First-principles data

CuAu₈(411) (#139); r2SCAN meta-GGA; surface energy 1.0 J/m2
La₃SbN₂ (#164); r2SCAN meta-GGA; density 6.88 g/cm³; energy above competing phases 207 meV/atom; cohesive energy 5.35 eV/atom; states at Fermi level 0.47 per eV per atom
PbMg12Cd3Te16 (I-43m); HSEsol; formation energy -0.9 eV/atom
LiAgTiF₆(101̄0) (#163); r2SCAN meta-GGA; ionization potential 6.4 eV
CsPaO3 (Pm-3m); r2SCAN meta-GGA; volume 17 Å³/atom
PrAgGe (P63mc), (10-13) surface; r2SCAN meta-GGA; surface energy 1.1 J/m2
CdAl₁₀O₁₆ (#160); r2SCAN meta-GGA; volume 10 Å³/atom
K₆MgO₄(101̄0) (#186); r2SCAN meta-GGA; ionization potential 1.7 eV
SrMgCu₄(100) (#216); r2SCAN meta-GGA; work function 3.2 eV
LiBiSiO4 (Pnma), (010) surface; r2SCAN meta-GGA; surface energy 0.5 J/m2
ordered Mg₀.₅Hg₀.₅Se₀.₅S₀.₅ (#156); r²SCAN+rVV10; volume 26 Å³/atom
Cd₂B₂O₅ (#2), copper interstitial; r²SCAN, against HSE06's band edges; defect's donor level, below the conduction-band bottom 0.18 eV; defect's deepest level, from the nearer band edge 1.60 eV; defect's acceptor level, above the valence-band top 4.18 eV
MgMnF5 (P-1); r²SCAN+rVV10; theoretical band gap 1.2 eV
monoclinic MgWO₄; r2SCAN meta-GGA; depth of the self-trapped electron's level 1.25 eV; electron self-trapping energy 0.39 eV; depth of the level of an electron self-trapped on W 1.25 eV
Ne₆₃Cu (#225); rev-vdW-DF2; density 1.54 g/cm³; energy above competing phases 55 meV/atom
MnFe₃Si₄ (#146); DFT (PBEsol); bulk modulus 238 GPa